tetragonal CdSb2 (P43212, no. 96) / HSE06 (remark: without LO-TO splitting) / highest Γ-point phonon frequency 188 cm^-1
orthorhombic BSeCl (Amm2, no. 38), ε = +2% along [010], all other strain components zero / rVV10 (remark: without LO-TO splitting) / highest Γ-point phonon frequency 945 cm^-1
orthorhombic Ca2Ta2O7 (Cmcm, no. 63), external pressure of 20 GPa / r²SCAN (remark: without LO-TO splitting) / highest Γ-point phonon frequency 1030 cm^-1
orthorhombic Zr2AuGa (Cmmm, no. 65) / r²SCAN (remark: without LO-TO splitting) / highest Γ-point phonon frequency 229 cm^-1